Simulation summary

SOGGA gives N substituting for O (1-fold site) in a sheet of CuSO4 (1 in 16) (remark: not the ground state) a total spin magnetic moment of the cell of 3 μB and a largest on-site spin moment of 0.524 μB.
DFT-PBEsol gives the (100) face of monoclinic Pt2Ni5 [C2/m] (11.9 Å thin film) a work function Φ of 5.12 eV.
HISS predicts that the (100) face of orthorhombic EuI2 (europous iodide) [Pnma] (12.1 Å thin film) has a conduction band minimum below the vacuum level of 2.45 eV.
DFT-r2SCAN gives the (11-20) face of trigonal InSnBi [P3m1] (8.5 Å thin film) a γ_surf of 0.21 J/m².